First-principles data

Formula  Space group  System  Theory  Remark  Result
CaPbTe2  -  slab cut parallel to the (11-20) plane, roughly 9 Å in thickness, corresponding to a {110} face of the cubic parent  PBEsol  -  lattice constant a 7.806 Å; lattice constant b 7.864 Å; mean distance to the nearest neighbour 3.048 Å; height between the outermost atoms 7.015 Å
Sn3SSe5  Cm, monoclinic  -  r2SCAN+D3(BJ)  -  lattice constant a 14.01 Å; lattice constant b 3.802 Å; lattice constant c 9.035 Å; density 5.605 g/cm³; mean distance to the nearest neighbour 2.665 Å; β of the conventional cell 105.3 °
InGa2Sb3  I-4m2  (100) surface, 6.6 Å film  PBEsol+D3  -  theoretical band gap 0.00 eV
SnGe2N4  P21/m  (010) surface, 4.8 Å film  PBEsol  -  ionization energy 5.97 eV
Li2Mg4CoAu(11-20)  R-3m, rhombohedral  film thickness 11.3 Å  WC  -  work function 3.46 eV
L10 NiFe(110)  -  film thickness 10.5 Å  PBEsol  doubtful  spin polarisation near the Fermi level -60.66 %
Ga10AlInP10As2  P1  neutral As interstitial, 24-atom cell  PBEsol  -  largest shift of a host atom 1.050 Å
TaMoN2  P3m1  W substituting for Mo (site 2 of 2), 1 in 8  PBEsol  -  lattice constant a 2.872 Å; lattice constant c 11.47 Å; mean distance from the doped site to its 6 nearest neighbours 2.190 Å; change in volume per atom 0.095 %